Computed values

- 4H-ZnS, point defect Cl$_{S}$ (site 2 of 2), +2.4% equibiaxial strain parallel to (0001), Cl doping level 25%: LDA theoretical largest energy gap near the Fermi level 0.741 eV, theoretical electronic gap between occupied and empty levels 0.000 eV [measured: undoped ZnS (4H, P63mc): band gap = 3.85 eV]
- Pb$_3$MgSe$_2$Te$_2$ [R$\bar{3}$m, rhombohedral]: PBEsol0 theoretical largest energy gap near the Fermi level 1.292 eV, theoretical electronic gap between occupied and empty levels 1.292 eV